Q: What does SevenNet-l3i5+D3(BJ) (machine-learned potential) give for ScIn3O6 [R32] (ordering with R32 symmetry, 38% of pairs unlike)?
A: The E_f is -2.12 eV atom⁻¹.

Task: estimate the PBE result for CoNi3B2 [Fmm2].
Answer: E_f -0.25 eV atom⁻¹

Task: estimate the PET-OMat-S (machine-learned potential) result for W3Ru3P2 [Pm].
Answer: E_f -0.07 eV atom⁻¹

Q: What does r²SCAN+D3(BJ) give for Sc2NbSbO8 [Cm] (remark: doubtful: it includes the strain energy of another functional's geometry)?
A: The E_f is -2.92 eV atom⁻¹.

Task: estimate the r²SCAN result for CuAl2CGe [P3m1] (remark: doubtful: it includes the strain energy of another functional's geometry).
Answer: E_f 0.26 eV atom⁻¹

Q: What does SevenNet-0 (machine-learned potential) give for K2TaNbO6 [P4/mmm]?
A: The E_f is -2.59 eV atom⁻¹.

Q: What does PBE give for LaYAl2O6 [P-3m1]?
A: The E_f is -3.16 eV atom⁻¹.

Task: estimate the LDA result for Al2NP [R3m].
Answer: E_f -0.79 eV atom⁻¹

Q: What does PBE give for NbAg [R-3m] (remark: doubtful: it includes the strain energy of another functional's geometry)?
A: The E_f is 0.28 eV atom⁻¹.

Q: What does revTPSS give for Cd3HgSeTe3 [R3m] (remark: doubtful: it includes the strain energy of another functional's geometry)?
A: The E_f is -0.32 eV atom⁻¹.

Q: What does PBEsol give for MgZnTi2O6 [R3]?
A: The E_f is -2.76 eV atom⁻¹.

Q: What does PBE give for Al3AsSb2 [I-4m2] (remark: doubtful: it includes the strain energy of another functional's geometry)?
A: The E_f is -0.25 eV atom⁻¹.

Task: estimate the LDA result for Ti2V2CN [C2/m] (remark: doubtful: it includes the strain energy of another functional's geometry).
Answer: E_f -1.02 eV atom⁻¹

Task: estimate the optB88-vdW result for Zr2Pd3AlCl2 [I-4m2] (remark: doubtful: it includes the strain energy of another functional's geometry).
Answer: E_f -0.97 eV atom⁻¹

Task: estimate the SevenNet-l3i5 (machine-learned potential) result for Ca2FeI6 [Fm-3m].
Answer: E_f -0.81 eV atom⁻¹

Q: What does PBEsol give for Mg2TlAlBr8 [Cmmm]?
A: The E_f is -1.25 eV atom⁻¹.

Task: estimate the PBE result for Sc2GaN3 [P63/mmc].
Answer: E_f -1.22 eV atom⁻¹

Task: estimate the PBEsol result for TaHfPt2Te8 [P2/m].
Answer: E_f -0.34 eV atom⁻¹

Q: What does PBEsol give for NiMo [P4/mmm]?
A: The E_f is -0.01 eV atom⁻¹.

Task: estimate the MACE-MPA-0 (machine-learned potential) result for YGaAl2O6 [R32] (R32 order with 100% unlike pairs).
Answer: E_f -2.85 eV atom⁻¹

Q: What does PBEsol give for ZrTi2TaSi8 [Pmm2]?
A: The E_f is -0.61 eV atom⁻¹.

Task: estimate the PBE result for LaNi4C [P6/mmm].
Answer: E_f -0.20 eV atom⁻¹

Q: What does MACE-MPA-0 (machine-learned potential) give for Hf2Zr4C3N3 [Cm]?
A: The E_f is -1.42 eV atom⁻¹.

Q: What does PBE give for Lu3PtNi3Cd8 [Fm-3m]?
A: The E_f is -0.27 eV atom⁻¹.

Task: estimate the r²SCAN result for TaNb5N6 [Imm2].
Answer: E_f -1.38 eV atom⁻¹

Q: What does MACE-MPA-0 (machine-learned potential) give for BaSrPb2O6 [P4/mmm]?
A: The E_f is -1.80 eV atom⁻¹.

Task: estimate the PBEsol result for CdHg4S5 [R3m].
Answer: E_f -0.26 eV atom⁻¹

Q: What does r²SCAN give for TaWMoAl [F-43m] (remark: doubtful: it includes the strain energy of another functional's geometry)?
A: The E_f is 0.05 eV atom⁻¹.

Q: What does PBE give for TiNiAs [Pnma]?
A: The E_f is -0.77 eV atom⁻¹.

Q: What does r²SCAN+rVV10 give for W4S4Se3Te [Pm]?
A: The E_f is -0.72 eV atom⁻¹.

Q: What does r²SCAN give for TiWO5 [I4mm]?
A: The E_f is -2.57 eV atom⁻¹.

Q: What does WC give for TaPtAl2 [I4/mmm]?
A: The E_f is -0.30 eV atom⁻¹.